Computed values

compound, system, method, remark, result
glassy InGaZnO₄, "O atom (bonded to 2 In and 1 Ga; to 3 In and 1 Ga without the defect; 2.36 Å from the defect) at an O vacancy holding one H (charge +1; as H on metal; the missing O was bonded to 3 In and 1 Ga; nearest metals In at 1.9 Å, In at 2.1 Å, Ga at 2.4 Å, In at 2.4 Å and Ga at 3.3 Å)", LAK on r²SCAN geometries, such values missed their lab check; a learned potential made the glass; includes a lasting rearrangement of the glass, quadrupole coupling C_Q of ¹⁷O 5.65 MHz
amorphous In-Zn-O with In:Zn = 1:1, "O atom (bonded to 1 In and 3 Zn at 1.95 to 2.14 Å), quenched sample no. 2, free of defects", LAK on r²SCAN geometries, such values missed their lab check; a learned potential made the glass, quadrupole coupling C_Q of ¹⁷O -1.68 MHz
amorphous In-Zn-O with In:Zn = 5:1, "O atom (bonded to 4 In; 3.99 Å from the defect) at interstitial H (charge +1; as a hydroxyl; nearest metals In at 2.6 Å, In at 2.7 Å, In at 2.9 Å, In at 3.0 Å and In at 3.2 Å)", r²SCAN, such values missed their lab check; a learned potential made the glass, quadrupole coupling C_Q of ¹⁷O 2.45 MHz; field-gradient asymmetry η 0.81
glassy In₂O₃, "O atom (bonded to 4 In at 2.10 to 2.38 Å), quenched sample no. 4, free of defects", HSE06 on r²SCAN geometries, such values missed their lab check; a learned potential made the glass, quadrupole coupling C_Q of ¹⁷O -1.48 MHz
a-In–Ga–Zn–O with cation ratio In:Ga:Zn = 1:1:2, "O atom (bonded to 1 In, 1 Ga and 1 Zn; 2.96 Å from the defect) at an O vacancy holding one H (charge -1; as H on metal; the missing O was bonded to 2 Ga and 1 Zn; nearest metals Ga at 1.6 Å, Zn at 2.0 Å, In at 3.0 Å, Zn at 3.2 Å and Zn at 3.4 Å)", LAK on r²SCAN geometries, "such values missed their lab check; a learned potential made the glass; it may ionize in a larger cell; metals trap two of the electrons, and in HSE06 such forms are almost never as stable as charge +1; includes a lasting rearrangement of the glass", quadrupole coupling C_Q of ¹⁷O 4.60 MHz
amorphous In-Ga-Zn oxide (In:Ga:Zn = 2:1:3), "O atom (bonded to 2 In and 1 Ga; 2.61 Å from the defect) at interstitial H (charge -1; as H on metal; nearest metals Ga at 1.6 Å, Ga at 2.0 Å, Zn at 2.6 Å, Zn at 3.1 Å and In at 3.3 Å)", HSE06 on r²SCAN geometries, such values missed their lab check; a learned potential made the glass; usually not the lowest form at this charge, quadrupole coupling C_Q of ¹⁷O 5.02 MHz
a-In–Ga–Zn–O with cation ratio In:Ga:Zn = 2:1:1, "O atom (bonded to 3 In; 3.58 Å from the defect) at an O vacancy holding one H (charge -1; as H on metal; the missing O was bonded to 1 In, 1 Ga and 1 Zn; nearest metals In at 2.2 Å, In at 2.6 Å, Ga at 3.3 Å, Zn at 3.6 Å and Ga at 3.8 Å)", HSE06 on r²SCAN geometries, "such values missed their lab check; a learned potential made the glass; it may ionize in a larger cell; metals trap two of the electrons, and in HSE06 such forms are almost never as stable as charge +1; includes a lasting rearrangement of the glass", quadrupole coupling C_Q of ¹⁷O 6.16 MHz
amorphous In-Ga-O with In:Ga = 2:1, "O atom (bonded to 2 In and 2 Ga at 1.89 to 2.47 Å), quenched sample no. 1, free of defects", HSE06 on r²SCAN geometries, "such values missed their lab check; a learned potential made the glass; the sign means little, as η is near 1", quadrupole coupling C_Q of ¹⁷O -2.40 MHz
a-In–Ga–Zn–O with cation ratio In:Ga:Zn = 10:1:1, "O atom (bonded to 2 In and 1 Ga; 3.51 Å from the defect) at an O vacancy (charge +2; the missing O was bonded to 4 In; nearest metals In at 2.1 Å, In at 2.3 Å, In at 2.7 Å, In at 2.9 Å and In at 3.2 Å)", r²SCAN, such values missed their lab check; a learned potential made the glass, quadrupole coupling C_Q of ¹⁷O 3.14 MHz; field-gradient asymmetry η 0.62
a-In–Ga–Zn–O with cation ratio In:Ga:Zn = 5:1:3, "O atom (bonded to 4 In at 2.09 to 2.25 Å), quenched sample no. 1, free of defects", LAK on r²SCAN geometries, such values missed their lab check; a learned potential made the glass, quadrupole coupling C_Q of ¹⁷O -1.77 MHz
a-In–Ga–Zn–O with cation ratio In:Ga:Zn = 2:3:1, "O atom (bonded to 3 In at 2.01 to 2.09 Å), quenched sample no. 1, free of defects", HSE06 on r²SCAN geometries, such values missed their lab check; a learned potential made the glass, quadrupole coupling C_Q of ¹⁷O 5.87 MHz
a-In–Ga–Zn–O with cation ratio In:Ga:Zn = 1:2:1, "O atom (bonded to 1 In and 2 Ga at 1.85 to 2.28 Å), quenched sample no. 3, free of defects", r²SCAN with semicore states, such values missed their lab check; a learned potential made the glass, quadrupole coupling C_Q of ¹⁷O -3.08 MHz
amorphous In-Zn-O with In:Zn = 1:3, "O atom (neighbours Zn at 1.97 Å (which has 3 O), In at 2.10 Å (5 O), In at 2.21 Å (6 O), Zn at 2.23 Å (4 O); 2.64 Å from the defect) at an O vacancy holding one H (charge +1; as H on metal; the missing O was bonded to 4 Zn; nearest metals Zn at 1.7 Å, Zn at 2.0 Å, Zn at 2.4 Å, Zn at 2.6 Å and Zn at 3.4 Å)", LAK on r²SCAN geometries, such values missed their lab check; a learned potential made the glass; includes a lasting rearrangement of the glass, quadrupole coupling C_Q of ¹⁷O 3.88 MHz; field-gradient asymmetry η 0.82
amorphous In-Ga oxide (In:Ga = 1:5), "O atom (bonded to 1 In and 2 Ga; to 2 In and 2 Ga without the defect; 2.20 Å from the defect) at an O vacancy holding one H (charge -1; as H on metal; the missing O was bonded to 1 In and 3 Ga; nearest metals Ga at 1.5 Å, Ga at 2.1 Å, Ga at 2.1 Å, In at 2.3 Å and In at 3.5 Å)", r²SCAN, "such values missed their lab check; a learned potential made the glass; metals trap two of the electrons, and in HSE06 such forms are almost never as stable as charge +1", quadrupole coupling C_Q of ¹⁷O 3.01 MHz; field-gradient asymmetry η 0.85
a-In–Ga–Zn–O with cation ratio In:Ga:Zn = 2:2:1, "O atom (bonded to 3 Ga at 1.84 to 1.98 Å), quenched sample no. 7, free of defects", HSE06 on r²SCAN geometries, such values missed their lab check; a learned potential made the glass, quadrupole coupling C_Q of ¹⁷O 4.91 MHz
a-In–Ga–Zn–O with cation ratio In:Ga:Zn = 1:3:2, "O atom (bonded to 2 In and 1 Ga; 2.83 Å from the defect) at interstitial H (charge -1; as a hydroxyl; nearest metals Zn at 2.4 Å, Zn at 2.5 Å, Zn at 2.8 Å, In at 2.9 Å and Ga at 2.9 Å)", r²SCAN, "such values missed their lab check; a learned potential made the glass; metals trap two of the electrons, and in HSE06 such forms are almost never as stable as charge +1", quadrupole coupling C_Q of ¹⁷O 4.43 MHz; field-gradient asymmetry η 0.55
amorphous In-Ga-O with In:Ga = 3:1, "O atom (bonded to 3 In; to 4 In without the defect; 3.55 Å from the defect) at interstitial H (charge -1; as a hydroxyl; nearest metals In at 2.6 Å, In at 2.7 Å, In at 2.8 Å, In at 2.9 Å and In at 3.1 Å)", r²SCAN, "such values missed their lab check; a learned potential made the glass; it may ionize in a larger cell; metals trap two of the electrons, and in HSE06 such forms are almost never as stable as charge +1", quadrupole coupling C_Q of ¹⁷O 4.67 MHz; field-gradient asymmetry η 0.65
amorphous In-Zn-O with In:Zn = 2:1, "O atom (bonded to 3 In and 1 Zn at 1.99 to 2.21 Å), quenched sample no. 1, free of defects", r²SCAN, such values missed their lab check; a learned potential made the glass, quadrupole coupling C_Q of ¹⁷O 1.75 MHz; field-gradient asymmetry η 0.71
glassy Ga₂O₃, "O atom (bonded to 3 Ga at 1.82 to 1.92 Å), quenched sample no. 1, free of defects", r²SCAN with semicore states, such values missed their lab check; a learned potential made the glass, quadrupole coupling C_Q of ¹⁷O 5.41 MHz
amorphous In-Ga-O with In:Ga = 1:1, "O atom (bonded to 2 In and 1 Ga at 1.85 to 2.09 Å), quenched sample no. 2, free of defects", HSE06 on r²SCAN geometries, "such values missed their lab check; a learned potential made the glass; the sign means little, as η is near 1", quadrupole coupling C_Q of ¹⁷O -4.72 MHz
a-In–Ga–Zn–O with cation ratio In:Ga:Zn = 3:1:2, "O atom (bonded to 1 In, 1 Ga and 1 Zn at 1.87 to 2.16 Å), quenched sample no. 6, free of defects", LAK on r²SCAN geometries, such values missed their lab check; a learned potential made the glass, quadrupole coupling C_Q of ¹⁷O 2.75 MHz
a-In–Ga–Zn–O with cation ratio In:Ga:Zn = 3:2:1, "O atom (bonded to 1 In and 2 Ga; 2.67 Å from the defect) at an O vacancy holding one H (charge -1; as H on metal; the missing O was bonded to 2 In and 2 Ga; nearest metals In at 2.0 Å, In at 2.3 Å, Ga at 2.3 Å, Ga at 2.3 Å and In at 2.9 Å)", HSE06 on r²SCAN geometries, "such values missed their lab check; a learned potential made the glass; it may ionize in a larger cell; metals trap two of the electrons, and in HSE06 such forms are almost never as stable as charge +1; the sign means little, as η is near 1", quadrupole coupling C_Q of ¹⁷O -5.22 MHz
amorphous In-Zn oxide (In:Zn = 1:5), "O atom (bonded to 1 In and 3 Zn; 3.99 Å from the defect) at interstitial H (charge -1; as a hydroxyl; nearest metals In at 2.3 Å, Zn at 2.4 Å, Zn at 2.5 Å, Zn at 2.5 Å and Zn at 2.6 Å)", LAK on r²SCAN geometries, "such values missed their lab check; a learned potential made the glass; metals trap two of the electrons, and in HSE06 such forms are almost never as stable as charge +1; the sign means little, as η is near 1", quadrupole coupling C_Q of ¹⁷O 1.86 MHz
a-In–Ga–Zn–O with cation ratio In:Ga:Zn = 4:2:3, "O atom (bonded to 3 In; 2.60 Å from the defect) at an O vacancy holding two H (charge 0; as two H on metals; the missing O was bonded to 3 In; nearest metals In at 2.0 Å, In at 2.2 Å, In at 2.3 Å, Ga at 3.0 Å and Zn at 3.1 Å)", HSE06 on r²SCAN geometries, such values missed their lab check; a learned potential made the glass, quadrupole coupling C_Q of ¹⁷O 5.71 MHz